DFT results

We ran DFT (PBEsol) on YFe6Ga6 (space group Immm, No. 71) and found that its cell parameter a is 4.953 Å, its lattice parameter b is 8.358 Å and its c is 8.524 Å.
We ran DFT (PBEsol) on Ti2Ag(100) (space group I4/mmm, No. 139) (5.8 Å film) and found that its WF is 3.7 eV.